Computed values

| compound | space group | system | functional | remark | result |
|---|---|---|---|---|---|
| Li2V2Se3S | #156 | - | r2SCAN | doubtful: the gap is so narrow that the bands may be inverted | directionally averaged hole effective mass (harmonic mean) 1.202 m0 |
| strontium copper oxide SrCu2O2 | #141 | +1% equibiaxial strain in (100) | PBEsol | - | directionally averaged hole effective mass (harmonic mean) 0.715 m0; strain energy Es 1.444 meV per atom; mean in-plane stress σ∥ (positive = tensile) 1.730 GPa |
| Ti4O4TeS3 | #107 | constrained to the Zr4O4TeS3 lattice | r²SCAN+D3(BJ) | - | directionally averaged hole effective mass (harmonic mean) 0.836 m0; median of the energy distribution of optical transitions 2.539 eV |
| Ca4Sn2S3O5 | Pm | +0.5% biaxial strain in the (001) plane | WC | doubtful | directionally averaged hole effective mass (harmonic mean) 0.768 m0 |
| C4H6 | #12 | - | TASK | doubtful | directionally averaged hole effective mass (harmonic mean) 1.398 m0 |
| scandium bismuth oxide ScBiO4 | #65 | - | PBEsol | doubtful: the gap is so narrow that the bands may be inverted | directionally averaged hole effective mass (harmonic mean) 1.598 m0 |
| weberite-type La3NbO7 | #62 | - | PBEsol | - | directionally averaged hole effective mass (harmonic mean) 2.625 m0 |
| titanium tin platinum sulfide TiSn2Pt2S10 | #156 | - | r²SCAN+rVV10 | doubtful: the gap is so narrow that the bands may be inverted | directionally averaged hole effective mass (harmonic mean) 1.527 m0 |